Computed values

RhTe2Y6 (space group P31m), neutral native tellurium interstitial, 27-atom cell by HSE06 -> N(E) within ~0.4 eV of EF 0.603 states/eV per atom
HfRhCuZn (space group F-43m) by HSE06 -> N(E) within ~0.4 eV of EF 0.518 states/eV per atom
CN4Ta3V2 (space group P-6m2), neutral nitrogen vacancy (next to 6 Ta), 40-atom cell by HISS -> N(E) within ~0.4 eV of EF 0.213 states/eV per atom
ordered In0.5Al0.5Se (space group I4/mcm), selenium-site tellurium, 1 in 16 by TM -> N(E) within ~0.4 eV of EF 0.124 states/eV per atom
ordered Hf0.5Zr0.5Ir3 (space group P4/mmm), zirconium-site tungsten, 1 in 4 by HSE06 -> N(E) within ~0.4 eV of EF 0.420 states/eV per atom
PYb (space group Fm-3m) by r2SCAN (remark: doubtful) -> N(E) within ~0.4 eV of EF 4.861 states/eV per atom
CSi5 (space group P2/m), silicon-site arsenic (site 3 of 5), 1 in 20 by GFN1-xTB (tight binding) -> N(E) within ~0.4 eV of EF 0.253 states/eV per atom
CuMn2Sn2 (space group Pmma), Al substituting for Sn (6-fold site), 12.5% Al by PBEsol -> N(E) within ~0.4 eV of EF 0.635 states/eV per atom, spin polarization near EF -3.65 %, total magnetization of the cell 16.01 Bohr magnetons, largest atomic spin magnetic moment 2.360 Bohr magnetons